Simulation summary

gaseous Co(CO)2(NO)(NCMe), name: (acetonitrile)dicarbonyl(nitrosyl)cobalt by G0W0@ωB97X-D3(BJ)//ωB97X-D3(BJ) (remark: not checked against measurements; spin-contaminated) → binding energy of occupied level 1 counted down from the HOMO, degenerate levels counted once 7.2 eV, binding energy of occupied level 2 counted down from the HOMO, degenerate levels counted once 7.3 eV, binding energy of occupied level 3 counted down from the HOMO, degenerate levels counted once 7.3 eV, binding energy of occupied level 4 counted down from the HOMO, degenerate levels counted once 8.0 eV, binding energy of occupied level 5 counted down from the HOMO, degenerate levels counted once 8.3 eV, binding energy of occupied level 6 counted down from the HOMO, degenerate levels counted once 9.1 eV
anatase TiO2 [I41/amd], Ni on Ti's site, charge -1, spin 1/2, about D2d symmetry, nucleus: O with 1 Ni at 1.85 Å and 2 Ti at 1.95 Å, 1.85 Å from the atom with the most spin, mean of 2 alike by DFT-HSE06 → principal component of A(¹⁷O) with the smallest absolute value 8.93 MHz, ¹⁷O principal hyperfine coupling constant (middle by magnitude) -10.4 MHz, ¹⁷O A-tensor eigenvalue of largest magnitude -10.5 MHz, core-polarization contribution to the ¹⁷O isotropic hyperfine coupling constant -7.29 MHz
one Ta adatom on freestanding perfect 1H-MoS$_{2}$ monolayer with the in-plane lattice expanded by 2% biaxially by RPBE on r²SCAN+rVV10 geometries (remark: not checked against measurements; a trap on the path costs more to leave) → cross-layer diffusion barrier starting at the landing site 0.78 eV
hydroxylated hexagonal La$_{2}$O$_{3}$(0001) with a surface OH concentration of 10.0 × 10¹⁴ cm⁻², surface O atom (bonded to 2 H and 2 La; donating 2 H bonds to O; 0.3 Å above the adsorbate-free surface's top heavy atom) beside reacted acetic acid (split into C2H3O2 (on La) and H (on O)), surface coverage 0.83 nm⁻² by r²SCAN ΔSCF on r²SCAN+rVV10 geometries (remark: its lab check passed, but had no case like this; one of several forms of this termination; the surface is metastable, as it has a lower form; other products may be lower; a little less sure, as it converged slowly) → O 1s binding energy (referenced to the vacuum level of the adsorbate-free surface, calibrated to one measured line) 536.12 eV
α-Ga$_{2}$O$_{3}$, gallium-site copper (Cu$_\text{Ga}$), defect conc. 1E20/cm³, zero charge, 2 unpaired e⁻, directional avg. by r²SCAN + T-matrix and Boltzmann transport (remark: this method missed its lab check; leaves out scattering by the defect's spin or reorientation) → lattice thermal conductivity at 300 K with a boundary scattering length of 20 nm 5.91 W/m·K, lattice thermal conductivity at 300 K with a boundary scattering length of 100 nm 9.19 W/m·K, lattice thermal conductivity at 300 K with a boundary scattering length of 1000 nm 13.6 W/m·K
Si-Si bond breaking in Si(OH)F-Si by OH⁻/N(CH$_{3}$)$_{4}$⁺ in water, edge site, ten-atom Si cage with H termination, (100)-face cluster model, associative mechanism, 3 additional explicit waters, preformed etchant complex at 1 mol/L by r²SCAN-D4/SMD//B3LYP-D4 (remark: this method missed its lab check) → Gibbs free energy of the product complex relative to the separated reactants at 25 °C -114.3 kJ mol⁻¹
c-Si, substitutional sulfur atom next to a substitutional bismuth atom (S$_\text{Si}$–Bi$_\text{Si}$), charge 0, spin 1/2, about Cs symmetry, nucleus: Si with 4 Si at 2.36 to 2.37 Å, 5.85 Å from the atom with the most spin, mean of 2 alike by DD-PBE0 on HSE06 geometries (remark: probably depends on the cell's size) → N↑ − N↓ in the atom's Voronoi cell 0.009 electrons
reaction Ni(CH2CHCH2)(Cp)* → Ni(CH2CCH2)(Cp)* + H* on Ni-terminated δ-Ni2Si(100) (axes b < a < c) precovered with 13.4 Si per nm², A = 1.05 nm² by r²SCAN+rVV10//rev-vdW-DF2 (remark: the same calculation in rev-vdW-DF2 missed its lab check on clean surfaces' barriers; the surface itself rearranges) → forward barrier E$_{a}$,fwd, referenced to the adsorbed reactant 2.67 eV, transition-state energy referenced to the vapour-phase reactant 0.07 eV
ligand redistribution TiH$_{3}$F(g) + AlH$_{3}$(g) → TiH$_{4}$(g) + AlH$_{2}$F(g) by collision-limit rate theory on PW6B95-D3(BJ)//ωB97X-D3(BJ) (remark: not checked against measurements; no saddle was found, and the real rate may be far lower; the pair may be trapped as a complex) → log10 k$_{∞}$ at 100 °C (upper limit, k$_{∞}$ in cm³ molecule⁻¹ s⁻¹) -17.4, log10 k$_{∞}$ at 200 °C (upper limit, k$_{∞}$ in cm³ molecule⁻¹ s⁻¹) -15.6, log10 k$_{∞}$ at 300 °C (upper limit, k$_{∞}$ in cm³ molecule⁻¹ s⁻¹) -14.5, log10 k$_{∞}$ at 400 °C (upper limit, k$_{∞}$ in cm³ molecule⁻¹ s⁻¹) -13.7
monoclinic HfO2 [P21/c], In on Hf's site next to interstitial Cu, charge -1, spin 1/2, about C1 symmetry, nucleus: Hf with 7 O at 2.08 to 2.30 Å and 1 Cu at 2.58 Å, 2.58 Å from the atom with the most spin by DFT-HSE06 (remark: this charge is never the stable one) → N↑ − N↓ in the atom's Voronoi cell 0.168 electrons, s-projected spin magnetization within the atom's PAW sphere 0.002 electrons, l = 1 component of the spin population in the atom's PAW sphere 0.005 electrons, N$_{d}$↑ − N$_{d}$↓ in the atom's PAW sphere 0.149 electrons
rutile GeO$_{2}$ [P4$_{2}$/mnm], germanium-site aluminum next to germanium-site aluminum (Al$_\text{Ge}$–Al$_\text{Ge}$), charge -1, spin 1/2, about Cs symmetry, nucleus: O with 2 Ge at 1.85 to 1.87 Å and 1 Al at 1.91 Å, 2.67 Å from the atom with the most spin, mean of 2 alike by PBEsol on HSE06 geometries → ¹⁷O isotropic hyperfine coupling constant -2.80 MHz, axial component of the ¹⁷O hyperfine tensor, (A∥ − A$_{iso}$)/2 -6.08 MHz, ¹⁷O quadrupolar coupling constant C$_{Q}$ 6.29 MHz, N↑ − N↓ in the atom's Voronoi cell 0.037 electrons
ZB InAs, zinc at an interstitial site (Zn$_\text{i}$), net charge +2 per defect, number density 1 x 10^20/cm^3, scattering by free charge carriers excluded by r²SCAN + T-matrix and Boltzmann transport (remark: this method missed its lab check on dopants that give free carriers; the defect's scattering is probably a little low; the host's gap nearly or wholly closes in this functional) → k$_{L}$ (T = 200 K) 21.0 W/m·K, k$_{L}$ (T = 400 K) 11.4 W/m·K, k$_{L}$ (T = 600 K) 7.63 W/m·K
gaseous SbCl2(OEt), name: dichloro(ethoxo)antimony by binary-encounter-Bethe (BEB) theory on G0W0 levels//ωB97X-D3(BJ) (remark: this method missed its lab check) → total electron-impact ionization cross section at the peak 18.6 Å²
pre-abstraction complex for Zn(C$_{2}$H$_{5}$)$_{2}$ + O → Zn(CH$_{3}$CH)(C$_{2}$H$_{5}$) + OH (gas phase), total spin 1 by PW6B95-D3(BJ)//ωB97X-D3(BJ) (remark: not checked against measurements) → ΔH(298 K) relative to separated reactants -121.1 kJ mol⁻¹
substitutional Sc on a top-layer N site of the TiN(100) surface, Sc moves off-site on relaxation by RPBE on rescaled rev-vdW-DF2 geometries (remark: the same calculation in rev-vdW-DF2 missed its lab check on pure metals; magnetic, but relaxed without spin; metastable, as the impurity lies lower away from the site) → substitutional energy of Sc in place of N (Sc from bulk Sc, N to NH$_{3}$ gas − 3/2 H$_{2}$) 3.57 eV, energy of the impurity at this site relative to the same kind of site 4.3 Å deep (negative means more stable here) -5.72 eV
In$_{2}$O$_{3}$ in the amorphous state, reaction In-O + H2 → In-H + H-O of one molecule with one In-O bond, one In–O bond (2.11 Å, chosen for a low saddle-point energy), In under attack 5-fold coordinated by O, leaving O 4-fold by In at 105°, 109° and 121° to the bond by r²SCAN+rVV10 (remark: this method missed its lab check on reaction energies; a learned potential made the glass; other bonds change too; the search is unsure in glasses with a metal; reducing the cations instead may be far more favourable; the molecule falls apart with no barrier; the attacked bond doesn't fully break) → reaction Gibbs energy at 25 °C and 1 bar partial pressure of each gas 0.26 eV, reaction Gibbs energy at 400 °C and 1 bar partial pressure of each gas 0.76 eV, reaction Gibbs energy at 900 °C and 1 bar partial pressure of each gas 1.43 eV